Computed values

| Compound | Space group | Functional | Crystal density [g/cm³] | Mean nearest-neighbour (NN) spacing [Å] | Unit cell dimension a [Å] | Length of lattice vector c [Å] | Mean first-shell distance ⟨R⟩ for the As site [Å] |
|---|---|---|---|---|---|---|---|
| Mg3Si2GeAs6 | P31m | r2SCAN meta-GGA | 3.698 | 2.389 | 7.034 | 6.824 | 2.522 |